Computed values

crystal & space group & case & method & VBM depth below vacuum [eV] & expt. \\
\hline
magnesium azide & Fddd & (001)-oriented surface & DFT-r2SCAN & 6.77 & - \\
Ca4Bi6O13 & Amm2 & (010) surface & r2SCAN+rVV10 & 4.93 & - \\
BiScSe$_{3}$ & P2$_{1}$/m & (10-1)-oriented surface & r2SCAN+rVV10 & 5.74 & - \\
příbramite (copper antimony diselenide) & - & (001)-oriented surface & r2SCAN+rVV10 & 5.40 & CuSbSe2 (Pnma): ionisation energy 4.88 eV (hydrazine solution-processed film) \\
dimorphite (tetraarsenic trisulfide) & - & (010)-oriented surface & r2SCAN+rVV10 & 6.03 & - \\
Ba$_{5}$In$_{4}$Te$_{4}$S$_{7}$ & Imm2 & (010)-oriented surface & DFT-r2SCAN & 5.85 & - \\
barium bismuth niobate & I4/mmm & (105)-oriented surface & DFT-r2SCAN & 6.58 & - \\
Hg$_{2}$BeTe$_{3}$ & Cmc2$_{1}$ & (100)-oriented surface & DFT-r2SCAN & 5.23 & - \\
hexagonal zinc telluride & P6$_{3}$mc & (11-20)-oriented surface & DFT-r2SCAN & 5.44 & ZnTe (F-43m): ionisation energy 5.79 eV \\
Ca2Si2Sb3P & C2 & (101) surface & DFT-r2SCAN & 4.86 & - \\
MnVO4 & Imma & (001) surface & DFT-r2SCAN & 7.02 & - \\
ordered Hg$_{0.5}$Zn$_{0.5}$Te$_{0.25}$S$_{0.75}$ & C2 & (101)-oriented surface & r2SCAN+rVV10 & 5.85 & - \\